First-principles data

trigonal MoC (molybdenum monocarbide) (#156) by r²SCAN => density of states within about 0.4 eV of the Fermi level 0.429 states/eV per atom
monoclinic Ta₅NbN₆ (#8), +1% biaxial strain in the (010) plane by r²SCAN => density of states within about 0.4 eV of the Fermi level 0.103 states/eV per atom, energy relative to the unstrained cell 4.647 meV/atom, mean in-plane stress, positive in tension 6.774 GPa